DFT results

DD-RSH-CAM run on HfZrO₄ (HZO) [P2₁], lead at the hafnium position, an ordered alloy (remark: this charge state isn't settled) finished: shortest Pb–O bond length, q = +2 = 2.04 Å, Pb dopant offset from the lattice site at q = +2 = 0.19 Å
r²SCAN run on tetragonal perovskite BTO, lead at the barium position (remark: the perfect host is probably unstable at 0 K) finished: shortest Pb–O bond length, q = 0 = 2.50 Å, Pb dopant offset from the lattice site at q = 0 = 0.28 Å